Formula	Space group	Case	Functional	Theoretical smallest direct gap [eV]
RbTaSI4	C2	-	r2SCAN+D3(BJ)+SOC	1.490
Sc2InAlN4	Cm	-	r2SCAN meta-GGA	1.938
Na3InI2Cl4	P-1	+1% biaxial strain in the (001) plane	DD-r2SCANH	4.699
CsRbCaH4	I4mm	+4.5% shear strain between [100] and [001]	PBE0	4.940
Zn8Se3Te5	P3m1	-	DD-RSH-CAM	1.879
Au2B2STe2Se	C2	-	v2-sregTM	0.795
CsScS2O8	P-3m1	-	GGA-PBEsol	4.216
Na2TlInF6	R3	-	HSE06 hybrid DFT	5.521